Simulation summary

aluminum tin sulfide AlSnS2 (space group R-3m, No. 166), neutral Al-on-Sn antisite (Al_Sn), 28-atom cell by r2SCAN => electronic density of states near the Fermi level (within about 0.4 eV) 0.147 states/eV per atom
lanthanum platinum telluride La7Pt2Te2 (space group Imm2, No. 44), Sr replacing La (Sr_La) (3-fold site), 1 in 21 by HISS => electronic density of states near the Fermi level (within about 0.4 eV) 0.745 states/eV per atom
strontium iron nitride SrFeN2 (space group Cmce, No. 64) by LDA => electronic density of states near the Fermi level (within about 0.4 eV) 0.629 states/eV per atom
L12 TiRh3, Re replacing Ti (Re_Ti), 25% Re by HSE06 => electronic density of states near the Fermi level (within about 0.4 eV) 0.406 states/eV per atom
Au-Ag-Sn compound Au7Ag3Sn2 (space group P2/m, No. 10) by OFR2 => electronic density of states near the Fermi level (within about 0.4 eV) 0.362 states/eV per atom
Ir2Cu2S5O (space group P1) by r2SCAN => electronic density of states near the Fermi level (within about 0.4 eV) 0.576 states/eV per atom
Cu3BiS4 (space group Pmn21) by r2SCAN => electronic density of states near the Fermi level (within about 0.4 eV) 0.645 states/eV per atom
Pd8Zn2P (space group P4/mmm), Al substituting for Zn, 1 in 8 by HSE06 => electronic density of states near the Fermi level (within about 0.4 eV) 0.400 states/eV per atom
Ca-Sr-Ni-Pd compound Ca2Sr6NiPd (space group Amm2, No. 38) by PBEsol => electronic density of states near the Fermi level (within about 0.4 eV) 0.717 states/eV per atom, G_H 12.16 GPa, Young's modulus (Voigt–Reuss–Hill average) 29.76 GPa, maximum phonon frequency at Γ (simulation cell) 167.5 1/cm, CaSr3Pd–CaSr3Ni mixing energy (I4mm endmembers as reference) 0.374 meV per atom, Poisson's ratio (Voigt–Reuss–Hill average) 0.224
orthorhombic perovskite CaVO3 by HSE06 => electronic density of states near the Fermi level (within about 0.4 eV) 0.301 states/eV per atom
Ti5Si3 (space group P63/mcm), Bi substituting for Ti (8-fold site), 1 in 30 by optPBE-vdW => electronic density of states near the Fermi level (within about 0.4 eV) 0.775 states/eV per atom
monoclinic Pt3Si, Al replacing Si (Al_Si), 1 in 8 by PBEsol => electronic density of states near the Fermi level (within about 0.4 eV) 0.378 states/eV per atom
Ti-Ta-Ni-Al compound TiTaNiAl5 (space group P4/mmm, No. 123) by HSE06 => electronic density of states near the Fermi level (within about 0.4 eV) 0.421 states/eV per atom, spin polarization P close to the Fermi level -19.39 %, largest atomic spin magnetic moment 1.107 μ_B
Zr-Mo-Rh compound Zr3MoRh2 (space group P-3m1, No. 164), Pd replacing Rh (Pd_Rh) (site 1 of 3), 1 in 12 by HSE12s => electronic density of states near the Fermi level (within about 0.4 eV) 0.440 states/eV per atom
Ca2MgCu3As4 (space group C222), Co substituting for Cu (4-fold site), 1 in 9 by PBEsol => electronic density of states near the Fermi level (within about 0.4 eV) 0.277 states/eV per atom, spin polarization P close to the Fermi level -40.39 %, cell spin magnetic moment 1.761 μ_B, largest atomic spin magnetic moment 1.278 μ_B
Nb2RhAu2 (space group Immm), neutral Nb-on-Rh antisite, 35-atom cell by r2SCAN => electronic density of states near the Fermi level (within about 0.4 eV) 0.770 states/eV per atom
Co-Cu-Al compound Co3CuAl4 (space group P2/m, No. 10) by MS-PBEl => electronic density of states near the Fermi level (within about 0.4 eV) 0.451 states/eV per atom
Rh6B2Sn3Bi2 (space group P-62m, No. 189), Ag replacing Rh (Ag_Rh), 1 in 12 by HSE03 => electronic density of states near the Fermi level (within about 0.4 eV) 0.394 states/eV per atom
Nb5Se4 (space group I4/m), Ru substituting for Nb (7-fold site), 1 in 15 by HSE06 => electronic density of states near the Fermi level (within about 0.4 eV) 0.414 states/eV per atom
lanthanum zinc nitride La2ZnN2 (space group I4/mmm, No. 139), C replacing N (C_N), 1 in 10 by PBEsol (remark: doubtful: the cells may differ in a second way, such as a distortion that only some of them made, so their differences needn't come from the stated change) => electronic density of states near the Fermi level (within about 0.4 eV) 0.372 states/eV per atom
Hf2Zr5C7 (space group R-3m), neutral Zr vacancy (site 3 of 3), 42-atom cell by HSEsol => electronic density of states near the Fermi level (within about 0.4 eV) 0.221 states/eV per atom
Nb-Ru-Co compound NbRuCo4 (space group F-43m, No. 216), Zr replacing Nb (Zr_Nb), 1 in 4 by MGGAC => electronic density of states near the Fermi level (within about 0.4 eV) 0.944 states/eV per atom, spin polarization P close to the Fermi level -48.54 %, cell spin magnetic moment 30.11 μ_B, largest atomic spin magnetic moment 1.851 μ_B
D022 VAl3 (space group I4/mmm), Sc substituting for Al (site 1 of 2), 1 in 27 by MS-PBEl (remark: doubtful: the average over energy may be far from the value at the Fermi level itself, and can even change the other way) => electronic density of states near the Fermi level (within about 0.4 eV) 0.308 states/eV per atom
Mg-Ga compound Mg3Ga (space group Pmmn, No. 59), Hg replacing Ga (Hg_Ga), 1 in 8 by HLE17 => electronic density of states near the Fermi level (within about 0.4 eV) 0.385 states/eV per atom
Zr-Al-Sn compound Zr5AlSn3 (space group P63/mcm, No. 193), B replacing Al (B_Al), 1 in 4 by r2SCAN+SOC => electronic density of states near the Fermi level (within about 0.4 eV) 0.623 states/eV per atom
Ti5Rh3 (space group P63/mcm), neutral Ti vacancy (8-fold site), 32-atom cell by PBEsol => electronic density of states near the Fermi level (within about 0.4 eV) 1.164 states/eV per atom
La-Ni-Sn compound La6NiSn2 (space group Fm-3m, No. 225) by PBEsol => electronic density of states near the Fermi level (within about 0.4 eV) 0.997 states/eV per atom
Co6SiGe2 (space group P-62m), Zn substituting for Ge, 1 in 6 by HSE06 (remark: doubtful: the cells may be in different spin or electronic states, so their differences needn't come from the stated change) => electronic density of states near the Fermi level (within about 0.4 eV) 0.202 states/eV per atom, spin polarization P close to the Fermi level -3.14 %, cell spin magnetic moment 26 μ_B, largest atomic spin magnetic moment 1.848 μ_B
AlB2-type YB2, Re replacing Y (Re_Y), 1 in 18 by HSEsol => electronic density of states near the Fermi level (within about 0.4 eV) 0.220 states/eV per atom
W-Co compound WCo (space group P63/mmc, No. 194) by rev-vdW-DF2 => electronic density of states near the Fermi level (within about 0.4 eV) 0.951 states/eV per atom
Lu4B3C4 (space group P2/m) by r2SCAN-L => electronic density of states near the Fermi level (within about 0.4 eV) 0.209 states/eV per atom
hafnium vanadium tantalum germanide HfVTa2Ge2 (space group I4mm, No. 107) by BEEF-vdW => electronic density of states near the Fermi level (within about 0.4 eV) 0.635 states/eV per atom